DFT results

Calculations on cubic MgO<sub>2</sub>(100) with DFT-r2SCAN yield a surface energy per unit area of 1.0 J/m^2. With DFT-PBEsol, we obtain for TaGe(210) (P2<sub>1</sub>3, no. 198) a surface energy per unit area of 2.3 J/m^2. With DFT-PBEsol, we obtain for Ti<sub>4</sub>V<sub>3</sub>(11-20) (R-3m, no. 166) a surface energy per unit area of 2.2 J/m^2. Calculations on Cd<sub>2</sub>Zn<sub>2</sub>TeSe<sub>3</sub>(210) (C2, no. 5) with r²SCAN+rVV10 yield a surface energy per unit area of 0.5 J/m^2. Calculations on Ti<sub>5</sub>CoSb<sub>2</sub>(210) (I4/mcm, no. 140) with DFT-r2SCAN yield a surface energy per unit area of 1.5 J/m^2. With r²SCAN+rVV10, we obtain for AgMgInSe<sub>3</sub>(112) (Cm, no. 8) a surface energy per unit area of 0.5 J/m^2. With DFT-r2SCAN, we obtain for the (21-30) surface of Y2Ge (P-62m) a surface energy per unit area of 1.2 J/m^2. Calculations on Hg<sub>2</sub>CdS<sub>3</sub>(001) (Imm2, no. 44) with DFT-r2SCAN yield a surface energy per unit area of 0.3 J/m^2. Calculations on the (11-20) surface of Ba(OH)I (P63mc) with r²SCAN+rVV10 yield a surface energy per unit area of 0.4 J/m^2. With DFT-r2SCAN, we obtain for kagome FeGe(10-13) a surface energy per unit area of 1.4 J/m^2. Calculations on a (0001)-oriented surface of rubidium potassium silver phosphide RbK₂Ag₃P₂ (R-3m) with r²SCAN+rVV10 (remark: may be polar) yield a surface energy per unit area of 0.6 J/m^2. With DFT-r2SCAN, we obtain for Li<sub>2</sub>HfS<sub>3</sub>(021) (C2/m, no. 12) a surface energy per unit area of 0.5 J/m^2.